First-principles data

Crystal; Symmetry; System; Method; Remark; Result
CeVO3(100) surface; Pnma, #62; -; r²SCAN; on (100), next to O and V; "r2SCAN E_act for surface dissociation of H2 (gas-phase initial state) 0.456 eV; r2SCAN transition-state energy for H2 dissociation 0.46 eV"
Co4ZnGa11; P2/m; (111) surface; r²SCAN; on the CoGa2 side of (111), nearest to Co; r2SCAN E_act for surface dissociation of H2 (gas-phase initial state) 0.036 eV
Sc5SbTe4(01-12) surface; R-3m, #166; -; r²SCAN; on (01−12), with the saddle 0.11 eV below the gas; r2SCAN E_act for surface dissociation of H2 (gas-phase initial state) 0 eV
ordered Hf0.5Zr0.5W2(311) surface; F-43m, #216; -; r²SCAN; on the second side of (311), with the saddle 0.63 eV below the gas; r2SCAN E_act for surface dissociation of H2 (gas-phase initial state) 0 eV